Calculated properties

compound & system & theory & remark & charge state of lowest formation energy over the whole Si band gap [e] \\
\hline
O_i in the interfacial region of SiO$_2$ on Si(111) & 2.8 Å into the Si from interface 1, bonded to 2 Si at charge 0 & TASK & one site in one model; shallow levels aren't counted & 0.00 \\
O_i near the interfaces of the Hf$_{0.5}$Zr$_{0.5}$O$_2$/SiO$_2$/Si(001) stack & 6.5 Å into the Si from interface 1, the upper (001) face of Si against SiO2, bonded to 2 Si at charge 0 & DFT (r2SCAN) & one site in one model; shallow levels aren't counted & 0.00 \\